Simulation summary

Al3P2As (Imm2) was studied in PBE, where its bulk modulus equals 76 GPa.
Within r²SCAN, HfTi₂V₂N₅ (Immm) is found to have a density of states within about 0.2 eV of the Fermi level of 0.631 states/eV per atom.
SrAl₂ZrO₆ (P4/mmm) (at a pressure of 6 GPa) was studied in PBEsol, where its hole mass (harmonic mean over directions) equals 0.759 m_e.
Al3PAsSb (P3m1) was studied in LDA, where its hole mass (harmonic mean over directions) equals 0.251 m_e, its shear modulus (Hill average) equals 40.04 GPa, its Young's modulus (Hill average) equals 101.0 GPa, its elastic constant C11 equals 130.1 GPa and its elastic constant C12 equals 42.73 GPa.
LuSbAs (C2) was studied in PET-OMat-S (machine-learned potential), where its volume equals 24.1 Å³ per atom.
When unstrained SiC (3C, F-43m) is measured, the smallest direct gap is 6.0 eV (298 K). Within GFN1-xTB (tight binding), 24R-SiC (R3m) (+1.5% biaxial strain in the (0001) plane) is found to have a calculated smallest direct gap of 2.828 eV.
Within PBEsol, AgIn (P4/mmm) (under biaxial strain of +0.5% in the (100) plane) (remark: without LO-TO splitting) is found to have a highest zone-center phonon of 127 cm⁻¹.
In₂AlSb₃ (I4̄m2) was studied in PBEsol, where its bulk modulus equals 46 GPa.